Simulation summary

[PBEsol] 4H-SiC, (10-10) face, 5.4 Å film, hydrogen-capped (remark: doubtful: it includes the strain energy of another functional's geometry): surface energy relative to the bulk and H2 molecules = -0.021 J/m²